DFT results

Within BEEF-vdW on rev-vdW-DF2 geometries, an ordered monolayer of the amine C12H27N (R-NH2 → RNH2*, R = dodecyl) on bare m-HfO2(-111) surface (grafting density 4.58 molecules/nm², 2 per simulation cell) (remark: this kind of calculation missed its lab check; such changes were mostly too negative) is found to have a surface-dipole contribution to the work function change on coating (vacuum-level step, no band bending) of -2.70 eV.

An ordered monolayer of the phosphonic acid C8H19O3P (R-PO(OH)2 → RPO3H* + ½ H2, R = octyl) on Au(111) (clean surface) (grafting density 3.92 molecules/nm², 2 per simulation cell) was studied in BEEF-vdW on rev-vdW-DF2 geometries (remark: this kind of calculation missed its lab check; such changes were mostly too negative; without the herringbone reconstruction), where its work function shift relative to the uncoated surface equals -0.45 eV.

Within r²SCAN+rVV10 on rev-vdW-DF2 geometries, an ordered monolayer of the carboxylic acid C3H6O2 (R-COOH → RCOO* + H*, R = ethyl, H* on a surface anion) on bare m-WO3(001) surface (grafting density 1.84 molecules/nm², 1 per simulation cell) (remark: this kind of calculation missed its lab check; such changes were mostly too negative; protons moved, so the layer isn't quite the equation's product) is found to have a surface-dipole contribution to the work function change on coating (vacuum-level step, no band bending) of -1.46 eV.

An ordered monolayer of the thiol C11H24OS (R-SH → RS* + ½ H2, R = 11-hydroxyundecyl) on bare Cu(111) (5.21 molecules per nm², 2 per cell) was studied in r²SCAN+rVV10 on rev-vdW-DF2 geometries (remark: this kind of calculation missed its lab check; without the metal adatoms that real thiolates bind; such changes were mostly too negative), where its work function shift relative to the uncoated surface equals -0.24 eV.